Calculated properties

Br-adsorbed GaAs(110) (θ = 4.4 Br/nm², initially adsorbate-free surface), removal of one surface atom as GaBr3(g), 1.35 nm² surface cell / RPBE//r²SCAN+rVV10 (remark: not checked against measurements; a rebuilt layer, which a real surface needn't reach; an upper bound) / ΔE_rem (minimum over sites found, any ligands supplied by the surface): 1.64 eV
bare tetragonal SrTiO3(001), SrO-ended, ordered monolayer of the thiol C18H38S (R-SH → RS* + H*, R = octadecyl, H* on a surface anion), grafting density 4.95 molecules/nm², 3 per simulation cell / rev-vdW-DF2 (remark: this kind of calculation missed its lab check; protons moved, so the layer isn't quite the equation's product) / height of the monolayer's topmost atom above that of the uncoated surface, excluding hydrogen atoms: 22.5 Å
amorphous SiO2 with 4.1 OH per nm², etch step (*O)Si(OH)3 + H2O(g) + NH3(g) → *OH + NH3(g) + Si(OH)4(g) (H2O breaking the last Si-O back bond, with NH3 as the proton's relay; once the site has reacted with 2 H2O), at the Si that starts bonded to O at 1.60, O at 1.61, O at 1.63 and O at 1.64 Å, whose 1.63 Å bond breaks, 1.45 nm² cell / r²SCAN+rVV10 (remark: one patch of a glass that a learned potential made; one site of one small amorphous model; the reference surface relaxed to a lower form; the surface is metastable, as it has a lower form) / outward dipole difference per cell, μ_final − μ_initial, between the surfaces after and before the step, with any gaseous product desorbed: -0.16 e Å
β-ZrF4(100) with one extra ZrF4 unit, ligand transfer F* + Si(CH3)4 → CH3* + SiF(CH3)3, which hands CH3 to the added Zr atom (originally bonded to 6 F), 1.54 nm² surface cell / HSE06-D3(BJ)//r²SCAN+rVV10 (remark: not checked against measurements) / pre-reaction adsorption energy, negative for a bound state: -0.45 eV / E_rxn, isolated reactants to isolated products: 0.74 eV / energy change from the separated reactants to the products as adsorbed, desorption not included: -0.15 eV / reaction energy of the product desorption step: 0.89 eV
amorphous In-Ga-Zn oxide (In:Ga:Zn = 1:3:6), Ga atom (neighbours O at 1.83, 1.85 and 1.85 Å; H at 1.58 Å; nearest metal Zn at 2.95 Å; 1.58 Å from the defect) at interstitial H (charge -1; as H on metal; nearest metals Ga at 1.6 Å, Ga at 2.0 Å, Ga at 2.9 Å, In at 3.0 Å and Zn at 3.3 Å) / r²SCAN ΔSCF (remark: not checked against measurements; a learned potential made the glass; usually not the lowest form at this charge; without the cell's charged background, about 0.2 eV higher per unit of positive charge) / ΔBE(Ga 2p) relative to the Ga mean in the defect-free film: -0.40 eV
NbB2 (P6/mmm, hexagonal), bismuth dopant on a boron site (Bi(B)) / optB86b-vdW on r²SCAN geometries (remark: not checked against measurements) / defect formation energy of dissolved Bi, chemical potentials fixed by bulk Bi and bulk B: 11.85 eV
Ni substituting for Cu at the Σ5 (310)[001] symmetric tilt grain boundary in θ-CuAl2, 2.2 solute atoms per nm² / r2SCAN (remark: may include another fault beside the boundary) / min. Ni-Al interatomic distance, d_min: 2.33 Å / min. Ni-Cu interatomic distance, d_min: 2.35 Å / net Bader charge of the Ni solute atom: -2.95 e / solute-induced expansion normal to the boundary (relative to the clean boundary): -0.05 Å
H_i at the Si3N4/GaN interface for both polarities of GaN, 2.7 Angstrom into the amorphous Si3N4 layer from interface 1, the Ga-face (0001) GaN/Si3N4 interface, +2 state bonded to 1 N, -1 state bonded to 1 Si, Fermi level at the top of the GaN valence band, against H2 molecules / HSE06 (remark: one site in one model; the H stays a proton, with its electrons on the stack's own atoms; not checked against measurements) / defect formation energy in charge state 0: 0.73 eV
fcc Ir Σ5(001) twist GB with Ag solute, substituted for Ir, areal solute concentration 2.71 atoms/nm² / LAK + Landauer transport (remark: the same calculation in r2SCAN missed its lab check on pure metals' clean boundaries; may not be converged) / added area-specific resistance vs. the undoped boundary: 0.183 fΩ m² / RA: 0.806 fΩ m² / mean electron reflection probability: 61.6 % / areal Landauer conductance: 0.7642 ×10¹⁵ S/m²
wurtzite GaN (P63mc), interstitial Ag, charge +2, spin 1/2, about Cs symmetry, nucleus: Ag with 5 N at 2.07 to 2.45 Å and 5 Ga at 2.35 to 2.57 Å, part of the defect, 2.07 Å from the atom with the most spin / HSE06 (remark: transition-metal guests' couplings missed their lab check; the orbital term is left out, and may be large) / a_iso(¹⁰⁷Ag): -26.0 MHz / axial component b of the ¹⁰⁷Ag hyperfine tensor (A∥ = A_iso + 2b): -16.2 MHz
an extra Ir atom in amorphous silicon oxycarbide with 9% C and no H, charge -1, Fermi level at mid-gap, mean over cells' lowest sites / PBEsol on r²SCAN geometries (remark: not checked against measurements; the glass is a bond-switching model; the glass settled further in some cells; this method may prefer other sites) / E_sol vs. bulk Ir: 3.98 eV / formation energy with μ_Ir set to the energy of an isolated Ir atom: -4.39 eV
stibnite Sb2S3 (Pnma, orthorhombic), boron dopant on an antimony site (B(Sb)), substitutional on Wyckoff site 4c, surrounded by 6 sulfur atoms at a mean 2.84 Å, atoms taken from and returned to the pure elements / rev-vdW-DF2 with HSE06 band edges (remark: not checked against measurements) / defect formation enthalpy with the Fermi energy at midgap: 0.52 eV / lowest-formation-energy charge state at midgap: 0.00 e